Within HSE06, interstitial N in cubic BAs (F-43m) (charge -1) (remark: from a small supercell, whose images affect the defect strongly; rough, as an atom is too loosely held to be harmonic; rough, as it relaxed to another structure than r2SCAN's; that move may be an artifact of one k-point; rough, as its distortion may be an artifact of one k-point) is found to have a stretching force constant between N and B (the nearest B) of 33.4 eV/Å², a stretching force constant between N and As (the nearest As) of 29.2 eV/Å², a stretching force constant between N and As (the 2nd nearest As) of 2.9 eV/Å² and a stretching force constant between N and B (the 2nd nearest B) of 2.2 eV/Å².